Calculated properties

ordered In0.875Al0.125As0.375Sb0.625 (P3m1), neutral antimony monovacancy (site 5 of 5), 48-atom host supercell / r2SCAN meta-GGA / computed E_gap (HOMO-LUMO) 0.000 eV
ditantalum pentoxide (Cmmm), tantalum-site palladium, x_Pd = 8.33% / HSE06 hybrid DFT / computed E_gap (HOMO-LUMO) 0.211 eV / total spin moment per cell 1 μB / largest local spin magnetic moment μ_spin 0.361 μB
Si8C7Ge (F-43m), carbon-site boron (site 2 of 2), sublattice concentration 1/28 / r²SCAN+D3(BJ) / computed E_gap (HOMO-LUMO) 0.000 eV
In7As2Sb5 (P1), neutral As-on-Sb antisite (site 3 of 5), 42-atom cell / r²SCAN+D4 / computed E_gap (HOMO-LUMO) 0.000 eV
RbAuHgS2 (P-1), N substituting for S, 1 in 12 / HISS / computed E_gap (HOMO-LUMO) 1.717 eV / total spin moment per cell 1 μB / largest local spin magnetic moment μ_spin 0.635 μB
MgMn2P2O8F2 (P1), neutral fluorine monovacancy (next to 1 Mg and 1 Mn), 30-atom host supercell / GGA-PBEsol / computed E_gap (HOMO-LUMO) 0.026 eV
In2NAs (P1) / SOGGA11 / computed E_gap (HOMO-LUMO) 0.000 eV
ordered GeSb2S0.5Te3.5 (Cm) / DFT-LDA / computed E_gap (HOMO-LUMO) 0.044 eV
CdZn5O6 (C222), oxygen-site nitrogen (next to 1 Cd and 3 Zn), sublattice concentration 1/12 / DFT-LDA / computed E_gap (HOMO-LUMO) 0.000 eV
Cu2CdSnTe4 (I-42m), Zn substituting for Cd, 1 in 4 / HISS / computed E_gap (HOMO-LUMO) 0.892 eV
juangodoyite Na2CuC2O6 (P2_1/c) / HSE06 hybrid DFT / computed E_gap (HOMO-LUMO) 3.739 eV / largest local spin magnetic moment μ_spin 0.745 μB
NaAgCl6 (P-1), neutral interstitial lithium atom, 32-atom host supercell / DD-RSH-CAM / computed E_gap (HOMO-LUMO) 0.824 eV / total spin moment per cell 1 μB / largest local spin magnetic moment μ_spin 0.419 μB
ordered HgS0.25Se0.75 (Pmn2_1), selenium-site tellurium (site 2 of 2), sublattice concentration 1/12 / HSE06 hybrid DFT / computed E_gap (HOMO-LUMO) 0.000 eV
ScAgSnS4 (Imma) / optB88-vdW / computed E_gap (HOMO-LUMO) 0.076 eV
CsTe (Pbam), cesium-site barium, x_Ba = 6.25% / HSE06 hybrid DFT (remark: doubtful: the k-mesh, or the interpolation on it, may be too coarse) / computed E_gap (HOMO-LUMO) 0.075 eV
Rb2Cu2TiS4 (P4_2/mcm), titanium-site vanadium, sublattice concentration 1/4 / r²SCANh / computed E_gap (HOMO-LUMO) 1.286 eV / total spin moment per cell 1 μB / largest local spin magnetic moment μ_spin 0.983 μB
Sc4N2Se3 (C2/m), Ge substituting for N, 1 in 6 / HISS / computed E_gap (HOMO-LUMO) 0.919 eV / total spin moment per cell 1 μB / largest local spin magnetic moment μ_spin 0.307 μB
wolframite-type indium orthovanadate (P2/c), oxygen-site hydrogen (4-fold site), sublattice concentration 1/32 / GGA-PBEsol / computed E_gap (HOMO-LUMO) 0.000 eV
Sn3Ge7Si6 (Cm), neutral Ge-on-Si antisite (site 6 of 6), 48-atom cell / r2SCAN meta-GGA / computed E_gap (HOMO-LUMO) 0.000 eV
InMn2GaO6 (R3) / PBE0-1/3 / computed E_gap (HOMO-LUMO) 2.845 eV / largest local spin magnetic moment μ_spin 4.309 μB
Zr3Au2Al (Fd-3m), gold-site lithium, sublattice concentration 1/8 / GGA-PBEsol (remark: doubtful: the moment doesn't fit the electron count, so bands are partly filled on this k-mesh) / computed E_gap (HOMO-LUMO) 0.000 eV
NaAg2TlSe2 (P-3m1) / SCAN+rVV10 / computed E_gap (HOMO-LUMO) 0.091 eV
CsCdN3O6 (R3), neutral nitrogen self-interstitial, 33-atom host supercell / GW (G0W0 from r²SCAN) / computed E_gap (HOMO-LUMO) 2.750 eV
In6N5As (P3m1) / DFT-LDA / computed E_gap (HOMO-LUMO) 0.000 eV